Ti2NbAl2 (Imm2, orthorhombic) by DFT (r2SCAN) → density 4.85 g/cm³, energy above competing phases 57 meV/atom, cohesive energy 4.94 eV/atom, states at Fermi level 0.56 per eV per atom
FeRuO4 (I4_1md, tetragonal) by r²SCAN+U → bulk modulus 213 GPa
Y4Sc6Zr4Rh9B22 (P6/mmm, hexagonal) by DFT (r2SCAN) → density 6.54 g/cm³, energy above competing phases 31 meV/atom, cohesive energy 6.41 eV/atom, states at Fermi level 0.26 per eV per atom
La2HfO5 (P2_1/c, monoclinic) by DFT (r2SCAN) → shear modulus 72 GPa, Young's modulus 187 GPa
TiGeMoO6 (Pc, monoclinic) by r²SCAN+U → energy of formation -2.39 eV/atom
NiHfTe4 (P-3m1, trigonal) by r²SCAN+rVV10 → net moment 0.00 μB/atom
NbNi2As3 (P6_3/mmc, hexagonal) by r²SCAN+rVV10 → net moment 0.00 μB/atom
CaSc2Si2 (Pmmn, orthorhombic) by DFT (r2SCAN) → net moment 0.00 μB/atom
CuGa2PN4 (I-42m) by DFT (r2SCAN) → energy of formation -0.49 eV/atom
Au3VO4 (P-3m1, trigonal) by DFT (r2SCAN) → net moment 0.00 μB/atom
Y2CoMn3O8 (Pm, monoclinic) by DFT (r2SCAN) → net moment 0.00 μB/atom
Fe4CoB2P (I4/mcm, tetragonal) by r²SCAN with spin-orbit coupling in second variation → orbital moment of the most magnetic atom in r2SCAN 0.042 μB
Na3VO4 (P6_3mc, hexagonal) by DFT (r2SCAN) → density 2.56 g/cm³, energy above competing phases 14 meV/atom; vs measured: Na3VO4 (cubic): density = 2.722 g/cm³
Ru3IrO8 (Immm) by DFT (r2SCAN) → volume 10.5 Å³/atom
MnRu3Si4 (R3, rhombohedral) by PBEsol+DMFT at 600 K with a fixed double counting → magnetic ions' share of the states at the poorer edge of the gap by DMFT, taken as 0 if there is no gap or a wide band sets it 0.00 %
CdBr2Cl3 (P-1, triclinic) by r²SCAN+rVV10 → shear modulus 6 GPa, Young's modulus 16 GPa